Computed values

crystal & symmetry & method & remark & result \\
\hline
(11-20)-oriented hexagonal Ga1 Sb1 Sn4 surface & P6_3mc, no. 186 & r²SCAN+rVV10 & - & specific surface energy 0.7 J/m^2 \\
orthorhombic H4 Hf3 O4 & Pmmn, no. 59 & DFT-HSE06 & - & calculated direct band gap 3.35 eV \\
triclinic F2 H1 O4 P1 Zr1 & P-1, no. 2 & DFT-HSE06 & - & calculated Eg 6.9 eV \\
monoclinic Al1 In1 Nb1 Se5 & C2, no. 5 & r²SCAN+rVV10 & - & volume 26 Å³ per atom \\
orthorhombic Co1 Ni9 Y2 & Imm2, no. 44 & DFT-r2SCAN & - & max. atomic moment 1.81 μ_B; μ0M 0.37 T; unsigned degree of spin polarisation at EF 56 %; ferromagnetic stabilization energy relative to the lowest competing magnetic order 24.1 meV per magnetic atom \\
spinel cadmium dichromium tetraoxide & - & DFT-r2SCAN & - & r²SCAN-calculated μ_0M_s 0.87 T \\
orthorhombic Ge1 Mn2 Nb4 & Cmmm, no. 65 & DFT-r2SCAN & - & formation enthalpy -0.2 eV per atom \\
tetragonal Ge1 In2 Ti1 & I4/mmm, no. 139 & DFT-r2SCAN & the magnetic order is undecided & max. atomic moment 0.27 μ_B; μ0M 0.04 T; unsigned degree of spin polarisation at EF 7 %; ferromagnetic stabilization energy relative to the lowest competing magnetic order 2 meV per magnetic atom \\